Calculated properties

compound  theory  remark  result
scission of surface-bound CHCCHCHCHC into surface-bound CHCCH and CHCHC on Rh(211)  rev-vdW-DF2  not checked against measurements  reaction energy for separately adsorbed reactants and products 0.15 eV
stack of orthorhombic Hf0.5Zr0.5O2 between W(001) electrodes  HSE  one small model of the interface  Bader charge transfer to the electrode per interface area, in electrons gained -1.98 per nm²